{"formula": "Cl/Si(100)-(2×1) with Cl-Si-Si-Cl dimers", "case": "etch step (*O)(*Si)(*SiCl)SiCl + HCl(g) → (*O)(*Si)SiCl2 + *SiHCl (HCl breaking the Si-Si dimer bond; O inserted in one of its back bonds), 1.18 nm² cell", "xc": "r2SCAN+rVV10", "ZPE correction to E_ads (before reaction) [eV]": 0.02, "ΔZPE_rxn (separated reactants → product) [eV]": 0.08}